* Ge7Si9 [Pm]: r²SCAN atomic volume 21.2 Å3/atom
* VCr [Pm-3m]: r²SCAN intraband plasma frequency 6.53 eV, square root of the mean-square Fermi velocity 4.69 ×10⁵ m/s, product of electrical resistivity ρ and carrier mean free path λ 5.83 ×10⁻¹⁶ Ω m², spin polarization of the current -40 %
* Hf3ZnAl2 [P4/mmm]: r²SCAN density of states at the Fermi level 0.82 per eV per atom
* Ba2Mn(OH)6 [P2_1/c]: r2SCAN+U slope of Eg versus pressure 78.9 meV/GPa, calculated ∂Eg/∂(ln V) -3.44 eV, calculated volume deformation potential of the minimum direct band gap -3.43 eV, normalized volume derivative of the magnetic moment, (V/M)(dM/dV) 0.01, inverse volume compressibility 43.6 GPa
* Ca2In3Ga2 [C2/m]: r²SCAN ε2^inter(0.5 eV) 44, ε2^inter(0.75 eV) 46, ε2^inter(1 eV) 41, ε2^inter(1.25 eV) 39, ε2^inter(1.5 eV) 33, ε2^inter(2 eV) 25
* Ba4Pt3Cu [Pmm2]: r²SCAN C44 18.5 GPa, C55 16.0 GPa, C66 20.5 GPa
* Sc6Sn5 [Ibam]: r²SCAN atomic volume 23.4 Å3/atom
* TiFe3Rh4 [P4/mmm]: r²SCAN avg. Bader vol. (Ti) 8.9 Å^3, avg. Bader vol. (Fe) 10.6 Å^3, avg. Bader vol. (Rh) 17.2 Å^3
* MoFe5Pt6 [Immm]: r²SCAN atomic volume 14.1 Å3/atom
* MgNb2Ni9 [P4/mmm]: r²SCAN ρλ figure of merit along the worst transport axis 68.0 ×10⁻¹⁶ Ω m²
* C8H6Cl2CuN2 [C2/m]: r2SCAN+rVV10 Cu 3d electron count per atom (filled states) 9.3, mean energy of the filled copper 3d states measured from the valence band edge -2.12 eV, C 2p electron count per atom (filled states) 2.7, mean energy of the filled carbon 2p states measured from the valence band edge -5.11 eV, N 2p electron count per atom (filled states) 3.5, mean energy of the filled nitrogen 2p states measured from the valence band edge -5.46 eV
* K2GaPuBr6 [P2_1/c]: r2SCAN+U absolute value of eQV_zz/h at the gallium nucleus 1.70 MHz, highest pure quadrupole resonance frequency of gallium 0.941 MHz
* HfCo4Ga [F-43m]: r²SCAN avg. Bader vol. (Hf) 13.0 Å^3, avg. Bader vol. (Co) 12.5 Å^3, avg. Bader vol. (Ga) 14.5 Å^3
* BiSn4Se5 [I4]: r2SCAN+rVV10 perceptual lightness L* 83, CIELAB a* (+ red, − green) -2, yellowness (b*) -1, chroma (C*ab) 2
* Sr2Ge2Sb [P4/mbm]: r2SCAN+rVV10 avg. Bader vol. (Sr) 19.9 Å^3, avg. Bader vol. (Ge) 30.1 Å^3, avg. Bader vol. (Sb) 38.2 Å^3
* Ba2Cu2AlF12 [P-1]: r²SCAN C11 103 GPa, C12 52.8 GPa, C13 46.5 GPa, C22 120 GPa, C23 51.7 GPa, C33 81.4 GPa